Calculated properties

[r2SCAN on HSE06 geometries] β-trisilicon tetranitride, Si-on-N antisite, charge 0, spin 1/2, on the N site with 3 Si at a mean 1.73 Å, about C3h symmetry, nucleus: N with 3 Si at 1.73 Å, 5.78 Å from the atom with the most spin, mean of 2 alike (remark: this charge is never the stable one): quadrupole coupling eQVzz/h of ¹⁴N = -2.28 MHz, net spin on the atom (in its Voronoi cell) = 0.005 electrons